Computed values

amorphous indium zinc oxide with an atomic In:Zn ratio of 2:1, In atom (bonded to 6 O; 2.64 Å from the defect) at interstitial H (charge +1; as a hydroxyl; nearest metals Zn at 2.4 Å, In at 2.6 Å, Zn at 2.8 Å, In at 2.9 Å and In at 2.9 Å)
functional: LAK on r2SCAN geometries
remark: such values missed their lab check, which had only other elements; a learned potential made the glass
¹¹⁵In C_Q: -165 MHz

non-crystalline In–Ga–Zn oxide with [In]:[Ga]:[Zn] = 4:1:1, In atom (bonded to 4 O; to 5 O without the defect; 2.27 Å from the defect) at an O vacancy with one H 4.2 Å away (charge -1; as H on metal; the missing O was bonded to 1 In and 2 Ga; the metals nearest to the vacant site are Zn at 1.7 Å, In at 1.8 Å, In at 2.3 Å, In at 2.4 Å and Ga at 3.5 Å)
functional: LAK on r2SCAN geometries
remark: such values missed their lab check, which had only other elements; a learned potential made the glass; metals trap two of the electrons, and in HSE06 such forms are almost never as stable as charge +1
¹¹⁵In C_Q: 271 MHz

amorphous indium gallium oxide with an atomic In:Ga ratio of 1:1, In atom (bonded to 5 O and 1 H; to 5 O without the defect; 2.14 Å from the defect) at an O vacancy holding one H (charge -1; as H on metal; the missing O was bonded to 3 In and 1 Ga; nearest metals Ga at 1.9 Å, In at 2.4 Å, In at 2.6 Å, In at 2.7 Å and In at 3.1 Å)
functional: DFT-r2SCAN
remark: such values missed their lab check, which had only other elements; a learned potential made the glass; it may ionize in a larger cell; metals trap two of the electrons, and in HSE06 such forms are almost never as stable as charge +1; includes a lasting rearrangement of the glass
¹¹⁵In C_Q: -177 MHz
EFG asymmetry parameter η: 0.28

non-crystalline In–Ga–Zn oxide with [In]:[Ga]:[Zn] = 3:1:2, In atom (bonded to 6 O; 3.58 Å from the defect) at interstitial H (charge +1; as a hydroxyl; nearest metals Ga at 2.3 Å, In at 2.7 Å, In at 2.7 Å, In at 2.9 Å and In at 2.9 Å)
functional: LAK on r2SCAN geometries
remark: such values missed their lab check, which had only other elements; a learned potential made the glass; includes a lasting rearrangement of the glass
¹¹⁵In C_Q: -114 MHz

amorphous indium gallium oxide with an atomic In:Ga ratio of 1:2, In atom (bonded to 6 O; 3.47 Å from the defect) at an O vacancy holding one H (charge -1; as H on metal; the missing O was bonded to 1 In and 3 Ga; nearest metals Ga at 1.4 Å, Ga at 2.0 Å, Ga at 2.3 Å, In at 3.1 Å and Ga at 3.3 Å)
functional: DFT-r2SCAN
remark: such values missed their lab check, which had only other elements; a learned potential made the glass; metals trap two of the electrons, and in HSE06 such forms are almost never as stable as charge +1
¹¹⁵In C_Q: -213 MHz
EFG asymmetry parameter η: 0.22

non-crystalline In–Ga–Zn oxide with [In]:[Ga]:[Zn] = 10:1:1, In atom (bonded to 5 O; 3.83 Å from the defect) at interstitial H (charge -1; as H on metal; nearest metals Ga at 1.6 Å, In at 2.9 Å, In at 3.1 Å, Zn at 3.2 Å and In at 3.3 Å)
functional: HSE06 on r2SCAN geometries
remark: such values missed their lab check, which had only other elements; a learned potential made the glass; the structure isn't a minimum in HSE06; usually not the lowest form at this charge; the sign means little, as η is near 1
¹¹⁵In C_Q: -95 MHz

In2O3 in the amorphous phase, In atom (bonded to 5 O at 2.06 to 2.36 Å), defect-free, quenched sample 6
functional: LAK on r2SCAN geometries
remark: such values missed their lab check, which had only other elements; a learned potential made the glass
¹¹⁵In C_Q: -298 MHz

amorphous In-Zn oxide (In:Zn = 5:1), In atom (bonded to 6 O; 3.64 Å from the defect) at an O vacancy holding two H (charge +2; as one H on metal and a hydroxyl; the missing O was bonded to 2 In and 1 Zn; nearest metals Zn at 1.9 Å, In at 2.3 Å, In at 2.5 Å, Zn at 2.7 Å and In at 3.4 Å)
functional: DFT-r2SCAN
remark: such values missed their lab check, which had only other elements; a learned potential made the glass
¹¹⁵In C_Q: 167 MHz
EFG asymmetry parameter η: 0.37

non-crystalline In–Ga–Zn oxide with [In]:[Ga]:[Zn] = 1:2:1, In atom (bonded to 6 O at 2.09 to 2.52 Å), defect-free, quenched sample 8
functional: r2SCAN with semicore states
remark: such values missed their lab check, which had only other elements; a learned potential made the glass
¹¹⁵In C_Q: 220 MHz

non-crystalline In–Ga–Zn oxide with [In]:[Ga]:[Zn] = 1:3:6, In atom (bonded to 5 O at 2.04 to 2.35 Å), defect-free, quenched sample 5
functional: LAK on r2SCAN geometries
remark: such values missed their lab check, which had only other elements; a learned potential made the glass
¹¹⁵In C_Q: -138 MHz

amorphous indium gallium oxide with an atomic In:Ga ratio of 3:1, In atom (neighbours O at 2.07, 2.11, 2.16 and 2.20 Å; H at 1.79 Å; nearest metal In at 3.36 Å; 1.79 Å from the defect) at interstitial H (charge -1; as H on metal; nearest metals In at 1.8 Å, In at 1.9 Å, In at 3.0 Å, In at 3.1 Å and In at 3.1 Å)
functional: DFT-r2SCAN
remark: such values missed their lab check, which had only other elements; a learned potential made the glass; usually not the lowest form at this charge
¹¹⁵In C_Q: -133 MHz
EFG asymmetry parameter η: 0.72

non-crystalline In–Ga–Zn oxide with [In]:[Ga]:[Zn] = 2:3:1, In atom (bonded to 6 O at 2.10 to 2.30 Å), defect-free, quenched sample 5
functional: LAK on r2SCAN geometries
remark: such values missed their lab check, which had only other elements; a learned potential made the glass
¹¹⁵In C_Q: 222 MHz

non-crystalline In–Ga–Zn oxide with [In]:[Ga]:[Zn] = 3:2:1, In atom (bonded to 5 O; 3.86 Å from the defect) at an O vacancy holding one H (charge +1; as H on metal; the missing O was bonded to 2 In, 1 Ga and 1 Zn; nearest metals In at 2.0 Å, In at 2.1 Å, Ga at 2.7 Å, Zn at 2.9 Å and Zn at 3.0 Å)
functional: DFT-r2SCAN
remark: such values missed their lab check, which had only other elements; a learned potential made the glass
¹¹⁵In C_Q: 221 MHz
EFG asymmetry parameter η: 0.40

amorphous indium zinc oxide with an atomic In:Zn ratio of 1:2, In atom (bonded to 5 O at 2.10 to 2.20 Å), defect-free, quenched sample 6
functional: LAK on r2SCAN geometries
remark: such values missed their lab check, which had only other elements; a learned potential made the glass; the sign means little, as η is near 1
¹¹⁵In C_Q: 96 MHz

amorphous indium gallium oxide with an atomic In:Ga ratio of 2:1, In atom (bonded to 6 O; to 5 O without the defect; 2.65 Å from the defect) at interstitial H (charge -1; as a hydroxyl; nearest metals In at 2.5 Å, Ga at 2.6 Å, In at 2.6 Å, In at 2.7 Å and In at 3.3 Å)
functional: DFT-r2SCAN
remark: such values missed their lab check, which had only other elements; a learned potential made the glass; metals trap two of the electrons, and in HSE06 such forms are almost never as stable as charge +1
¹¹⁵In C_Q: -166 MHz
EFG asymmetry parameter η: 0.47

non-crystalline In–Ga–Zn oxide with [In]:[Ga]:[Zn] = 2:1:2, In atom (bonded to 5 O; 3.75 Å from the defect) at an O vacancy with one H 2.3 Å away (charge -1; as H on metal; the missing O was bonded to 2 In and 1 Zn; the metals nearest to the vacant site are In at 1.6 Å, In at 1.8 Å, Zn at 2.3 Å, Zn at 2.8 Å and Zn at 3.3 Å)
functional: HSE06 on r2SCAN geometries
remark: such values missed their lab check, which had only other elements; a learned potential made the glass; metals trap two of the electrons, and in HSE06 such forms are almost never as stable as charge +1
¹¹⁵In C_Q: 176 MHz